With PBEsol, we obtain for CrNbS4 (space group Cmmm) an a-axis lattice constant of 8.028 angstrom, a lattice parameter b of 8.151 angstrom, a lattice parameter c of 3.357 angstrom, a calculated density of 4.129 g/cc and a mean nearest-neighbour (NN) spacing of 2.327 angstrom.

Calculations on CdZnSSe (space group P3m1) (-0.75% biaxial strain in the (0001) plane) with r2SCAN yield an a-axis lattice constant of 4.029 angstrom, a lattice parameter c of 13.54 angstrom, a calculated density of 5.038 g/cc, a mean nearest-neighbour (NN) spacing of 2.448 angstrom, a min. Zn–1NN distance of 2.323 angstrom and a longest Zn–neighbour distance in the first coordination sphere of 2.465 angstrom.

With r2SCAN, we obtain for Ga2InP3 (space group P3m1) an a-axis lattice constant of 3.959 angstrom, a lattice parameter c of 9.745 angstrom, a calculated density of 4.359 g/cc, a mean nearest-neighbour (NN) spacing of 2.386 angstrom, a min. In–1NN distance of 2.487 angstrom and a longest In–neighbour distance in the first coordination sphere of 2.550 angstrom.

With PBE, we obtain for Nb4AsP3 (space group C2) an a-axis lattice constant of 4.779 angstrom, a lattice parameter b of 11.51 angstrom, a lattice parameter c of 4.779 angstrom, a calculated density of 6.816 g/cc and a mean nearest-neighbour (NN) spacing of 2.549 angstrom.

With PBEsol, we obtain for AgCrSeTe (space group R3m) (+1.5% biaxial strain in the (0001) plane) an a-axis lattice constant of 4.368 angstrom, a lattice parameter c of 19.14 angstrom, a calculated density of 5.774 g/cc, a mean nearest-neighbour (NN) spacing of 2.457 angstrom, a min. Te–1NN distance of 2.644 angstrom and a longest Te–neighbour distance in the first coordination sphere of 2.798 angstrom.

With PBE, we obtain for ZrHfTi2O8 (space group P-1) (+1% biaxial strain in the (001) plane) an a-axis lattice constant of 4.830 angstrom, a lattice parameter b of 5.718 angstrom, a lattice parameter c of 5.653 angstrom, a calculated density of 5.735 g/cc, a mean nearest-neighbour (NN) spacing of 1.990 angstrom and a min. Ti–1NN distance of 1.963 angstrom.

With PBE+D3(BJ), we obtain for AlB5As6 (space group Amm2) (at 1 GPa) an a-axis lattice constant of 6.783 angstrom, a lattice parameter b of 3.449 angstrom, a lattice parameter c of 18.33 angstrom, a calculated density of 4.109 g/cc, a mean nearest-neighbour (NN) spacing of 1.979 angstrom and a min. As–1NN distance of 1.883 angstrom.

Calculations on LaPt3Ga2 (space group P6/mmm) with r2SCAN yield an a-axis lattice constant of 5.636 angstrom, a lattice parameter c of 3.992 angstrom, a calculated density of 13.06 g/cc, a mean nearest-neighbour (NN) spacing of 2.688 angstrom, a min. Pt–1NN distance of 2.575 angstrom and a longest Pt–neighbour distance in the first coordination sphere of 2.818 angstrom.

With PBE, we obtain for LuMn6Al6 (space group Immm) an a-axis lattice constant of 5.100 angstrom, a lattice parameter b of 8.467 angstrom and a lattice parameter c of 8.624 angstrom.

With PBE+D3(BJ), we obtain for TiPt3SSe7 (space group P3m1) (-2.4% biaxial strain in the (11-20) plane) an a-axis lattice constant of 3.644 angstrom, a lattice parameter c of 19.91 angstrom, a calculated density of 8.675 g/cc, a mean nearest-neighbour (NN) spacing of 2.486 angstrom, a min. Ti–1NN distance of 2.441 angstrom and a longest Ti–neighbour distance in the first coordination sphere of 2.621 angstrom.

With PBEsol, we obtain for Co (space group Fm-3m) (at 5 GPa) an a-axis lattice constant of 3.454 angstrom, a calculated density of 9.501 g/cc, a mean nearest-neighbour (NN) spacing of 2.442 angstrom, a min. Co–1NN distance of 2.442 angstrom, a longest Co–neighbour distance in the first coordination sphere of 2.442 angstrom and a change in cell volume of -1.876 %. Experimentally, Co (α, fcc, Fm-3m) at ambient pressure has a = 3.545 Å (above 422 C). Experimentally, Co (β, fcc (A1), Fm-3m) at ambient pressure has a density of 8.7 g/cm³ (291 K).

With PBE+U, we obtain for CsMnPO4 (space group Pnma) an a-axis lattice constant of 9.179 angstrom, a lattice parameter b of 5.663 angstrom and a lattice parameter c of 10.17 angstrom.